| Compound | System | Method | Remark | Result |
|---|---|---|---|---|
| the aqueous oxidation of the Si-Ge bond of Si(GeH3)(OH)2-GeH3 (a cluster model of SiGe) by H2O2 | no further explicit waters, etchant at 1 mol/L, one-step oxidation | r2SCAN-D4/SMD//B3LYP-D4 | this method missed its lab check; the change with temperature is unreliable; ωB97M-V's barriers for Ge and SiGe are far above those from measured etch rates | log10(k_Eyring/s⁻¹) per bond at 80 °C with 1 mol/L etchant 1.5 |
| aqueous-phase scission of the titanium–oxygen bond in Ti(OH)3-OTi(OH)3 (a molecular model for TiO2) by the OH⁻ ion | microsolvated by 4 additional H2O, c(etchant) = 1 mol/L, bond hydrolysis | LC-ωPBE-D3(BJ)/SMD//B3LYP-D4 | this method missed its lab check; the change with temperature is unreliable; the metal has fewer neighbors than in many solids, so may react far more easily than its film; the metal may hold too few waters; ωB97M-V's barriers on metals are below measured ones; forms with a further bridge, which can be much lower, were left out | log10(k_Eyring/s⁻¹) per bond at 80 °C with 1 mol/L etchant 7.2 |
| aqueous-phase scission of the silicon–nitrogen bond in SiF3-N(CH3)2 (a molecular model for SiCN) by the OH⁻ ion | 3 added explicit waters, c(etchant) = 1 mol/L, along the associative path | ωB97M-V/C-PCM//B3LYP-D4 | this method missed its lab check; the change with temperature is unreliable; ωB97M-V's Si-N barriers are far below those from measured etch rates | log10(k_Eyring/s⁻¹) per bond at 80 °C with 1 mol/L etchant 4.5 |
| aqueous-phase scission of the gallium–nitrogen bond in Ga(NH2)2(NH3)-NHGa(NH2)2(NH3) (a molecular model for GaN) by the F⁻ ion | explicit solvation by 3 further H2O, 1 mol dm⁻³ etchant, mechanism in which the metal first coordinates the new ligand | LC-ωPBE-D3(BJ)/SMD//B3LYP-D4 | this method missed its lab check; the change with temperature is unreliable; the metal has fewer neighbors than in many solids, so may react far more easily than its film; the metal may hold too few waters; ωB97M-V's barriers on metals are below measured ones; forms with a further bridge, which can be much lower, were left out | log10(k_Eyring/s⁻¹) per bond at 80 °C with 1 mol/L etchant 3.9 |
| the aqueous cleavage of the In-O bond of In(OH)2(H2O)-OIn(OH)2(H2O) (a cluster model of In2O3) by F⁻ | 3 further explicit waters, etchant at 1 mol/L, a path on which the metal first binds the new group | r2SCAN-D4/SMD//B3LYP-D4 | this method missed its lab check; the change with temperature is unreliable; the metal has fewer neighbors than in many solids, so may react far more easily than its film; the metal may hold too few waters; ωB97M-V's barriers on metals are below measured ones; forms with a further bridge, which can be much lower, were left out | log10(k_Eyring/s⁻¹) per bond at 80 °C with 1 mol/L etchant 7.5 |
| aqueous-phase scission of the silicon–germanium bond in SiH2F-GeH3 (a molecular model for SiGe) by the F⁻ ion | 3 added explicit waters, c(etchant) = 1 mol/L, along the associative path | LC-ωPBE-D3(BJ)/SMD//B3LYP-D4 | this method missed its lab check; the change with temperature is unreliable; ωB97M-V's barriers for Ge and SiGe are far above those from measured etch rates | log10(k_Eyring/s⁻¹) per bond at 80 °C with 1 mol/L etchant 2.9 |
| rupture of the Si–N bond of Si(NHSiH3)(NH2)2-NH2 (a molecular model of silicon nitride) by the OH⁻ anion together with the N(CH3)4⁺ cation in water | 3 more waters included explicitly, 1 mol dm⁻³ etchant with its components already associated, proceeds associatively | ωB97M-V/C-PCM//B3LYP-D4 | this method missed its lab check; the change with temperature is unreliable; ωB97M-V's Si-N barriers are far below those from measured etch rates | log₁₀(k_TST/s⁻¹) per bond (80 °C, [preassociated etchant] = 1 M) -0.1 |
| the aqueous cleavage of the Si-Si bond of SiH2(SiH3)-SiH3 (a cluster model of silicon) by water | 1 further explicit water, in pure water, direct path with no adduct | DLPNO-CCSD(T)/CBS//B3LYP-D4 plus ωB97M-V/SMD solvation | this method missed its lab check; the change with temperature is unreliable | decadic logarithm of the Eyring–Polanyi rate per bond in s⁻¹ at 80 °C in neat water -13.8; decadic logarithm of the Eyring–Polanyi rate per bond in s⁻¹ at 160 °C in neat water -10.0 |
| the aqueous cleavage of the Si-Si bond of Si(SiH3)3-SiH3 (a cluster model of silicon) by F⁻ with NH4⁺ | 3 further explicit waters, etchant at 1 mol/L, its parts already together, direct path with no adduct | ωB97M-V/C-PCM//B3LYP-D4 | this method missed its lab check; the change with temperature is unreliable | log₁₀(k_TST/s⁻¹) per bond (80 °C, [preassociated etchant] = 1 M) -8.4 |
| the aqueous cleavage of the Si-O bond of Si(OH)3-OAs(OH)2 (a cluster model of arsenic-doped oxide) by HF2⁻ with NH4⁺ | 3 further explicit waters, etchant at 1 mol/L, its parts already together, associative path | PBE0-D3(BJ)/SMD//B3LYP-D4 | this method missed its lab check; the change with temperature is unreliable | log₁₀(k_TST/s⁻¹) per bond (80 °C, [preassociated etchant] = 1 M) 4.7 |
| the aqueous cleavage of the Si-C bond of Si(OH)2F-CH2SiH3 (a cluster model of SiC or SiCO) by HF with H3O⁺ | 3 further explicit waters, etchant at 1 mol/L, its parts already together, associative path | ωB97M-V/C-PCM//B3LYP-D4 | this method missed its lab check; the change with temperature is unreliable | log₁₀(k_TST/s⁻¹) per bond (80 °C, [preassociated etchant] = 1 M) -11.4 |
| F⁻-induced Si–N bond scission in SiF3-N(SiH3)2 (a cluster representing silicon nitride) in water | 4 added explicit waters, c(etchant) = 1 mol/L, along the associative path | PBE0-D3(BJ)/SMD//B3LYP-D4 | this method missed its lab check; the change with temperature is unreliable; ωB97M-V's Si-N barriers are far below those from measured etch rates | log10(k_Eyring/s⁻¹) per bond at 80 °C with 1 mol/L etchant 5.1 |